First-principles data

r2SCAN meta-GGA predicts that GaPd2Sc2 (Immm) has a mean net atomic charge of Sc from Bader analysis of 1.58 e, a mean net atomic charge of Pd from Bader analysis of -1.41 e and a mean net atomic charge of Ga from Bader analysis of -0.34 e.
r2SCAN meta-GGA gives Mg2Ag5Ga5 (C2/m) a reflectivity for light of wavelength 450 nm of 76 %, a reflectivity for light of wavelength 550 nm of 77 %, a reflectivity for light of wavelength 633 nm of 77 % and a reflectivity for light of wavelength 650 nm of 78 %.
r2SCAN+rVV10 gives C15H10N4 (P-1) a bulk modulus K of 10 GPa.
r2SCAN+U shifted to the HSE06 gap predicts that F8Mn4O (Cc) has a real part of the refractive index at 589 nm with the electric field 27° off the a axis of 1.61, a real part of the refractive index for E ∥ b at 589 nm of 1.76 and a refractive index at 589 nm at 31° to the c axis of 1.89.